Computed values

[PBEsol on r2SCAN+rVV10 geometries] shorted metal-ferroelectric-metal structure of Pca2_1 Hf0.5Zr0.5O2(001) with Zr-terminated ZrB2(0001) as top and bottom electrodes, 8 cation planes thick, ordered alloy, AlB2-type ZrB2 strained to fit the film, abrupt single-domain model, polarization counted from cubic fluorite, polarized from bottom to top, with one O moved from the film's outermost layer into the electrode at the bottom interface, one per 79 Å², neutral cell (remark: the same calculation in r2SCAN+rVV10 missed its lab check; the film became distorted at an interface): film-to-electrode O transfer energy ΔE = 7.62 eV
[r2SCAN+rVV10//rev-vdW-DF2] reaction Co(tmeda)Cl2* → Co(tmeda)Cl* + Cl* on Si-terminated CoSi2(111) precovered with 6.1 I per nm², 1.49 nm² cell, tmeda: tetramethylethylenediamine (remark: the same calculation in rev-vdW-DF2 missed its lab check on clean surfaces' barriers; the layer rearranges into a higher form than its reference, and a lower one may exist; the search may have missed a lower arrangement of the layer; any barrier to entering the layer is left out; no saddle, and the path may rise further): maximum energy along the proposed reaction path, relative to the gas-phase reactant = 0.01 eV
[r2SCAN on r2SCAN+rVV10 geometries] a-SiO2 (normal density, bond-switching model), reaction Si-O + HBr → Si-Br + H-O of one molecule with one Si-O bond, one site chosen for a low-lying TS, d(Si–O) = 1.64 Å, ∠Si–O–Si = 113°, 4 O on the attacked Si, 2 Si on the leaving O (remark: not checked against measurements; the glass is a bond-switching model): reactant complex energy with respect to the isolated molecule and the empty glass = 0.06 eV
[HSE06 on r2SCAN geometries] amorphous mixed oxide of indium, gallium and zinc in the atomic proportions 2:1:1, O vacancy with one H 2.0 Å away (charge 0; as H on metal; the missing O was bonded to 1 In, 1 Ga and 1 Zn; the metals nearest to the vacant site are Ga at 1.7 Å, In at 2.3 Å, Zn at 2.6 Å, Zn at 2.9 Å and Ga at 3.4 Å) (remark: not checked against measurements; a learned potential made the glass; this form is never the stable one in HSE06): standard deviation of the full EPR spectrum due to In, Ga and H hyperfine splittings = 104.9 mT, rms width of the whole ESR spectrum from In, Ga and H hyperfine coupling with the dominant nucleus omitted = 16.2 mT, spin delocalization (participation ratio, fraction of the ~170-atom cell) = 0.027
[BEEF-vdW on rescaled rev-vdW-DF2 geometries] interstitial sulfur under the surface of ferromagnetic nickel(100), 1.8 S/nm², most stable site at a depth of 2.15–4.3 Å (remark: the same calculation in rev-vdW-DF2 missed its lab check on pure metals; a host atom moved far off its site): energy change on absorbing S from H2S(g) and releasing H2(g) (negative if energetically favourable) = 1.49 eV, E − E(S on surface) = 3.98 eV
[r2SCAN+rVV10] GaN(0001) surface precovered with 3/4 ML OH and 1/4 ML H2O atop Ga, with 7.6 HF per nm² then adsorbed, cell area 1.05 nm² (remark: a rebuilt layer, which a real surface needn't reach; the polar slab has an unscreened field; the starting surface has a lower form): N_broken (back bonds, per cell) = 7
[r2SCAN meta-GGA] amorphous mixed oxide of indium, gallium and zinc in the atomic proportions 2:3:1, O atom (bonded to 1 In and 3 Ga; 3.67 Å from the defect) at interstitial H (charge -1; as a hydroxyl; nearest metals Ga at 2.3 Å, In at 2.7 Å, In at 2.8 Å, In at 3.1 Å and Ga at 3.2 Å) (remark: not checked against measurements; a learned potential made the glass; it may ionize in a larger cell; metals trap two of the electrons, and in HSE06 such forms are almost never as stable as charge +1; without the cell's charged background, about 0.2 eV higher per unit of positive charge; with the core hole its sign may differ): initial-state contribution to the O 1s binding energy shift from the average over O atoms in the defect-free film = 0.62 eV, O 1s binding energy shift without final-state effects, relative to the same atom in the absence of the defect = 0.11 eV
[HSE06 (relaxed in HSE06)] F on O's site in amorphous InGaZnO4 of low density (5.53 g/cm³), at an O site originally bonded to Zn at 1.82 Å, Ga at 1.90 Å, In at 2.21 Å, In at 2.49 Å (remark: a learned potential made the glass; not checked against measurements; one site in one model): Fermi level, counted upwards from the conduction band minimum, at which the ion takes two electrons and parts into a neutral O vacancy and a distant ion (charge +1) = 0.25 eV